Calculated properties

When an In atom (bonded to 4 O; 3.81 Å from the defect) at interstitial H (charge +1; as a hydroxyl; nearest metals Ga at 2.4 Å, In at 2.7 Å, Zn at 2.9 Å, In at 2.9 Å and Zn at 3.2 Å) in amorphous InGaZnO4 of low density (4.75 g/cm³) is calculated with DFT-r2SCAN (remark: such values missed their lab check, which had only other elements; a learned potential made the glass), the quadrupole coupling C_Q of ¹¹⁵In is -335 MHz and the field-gradient asymmetry η is 0.60.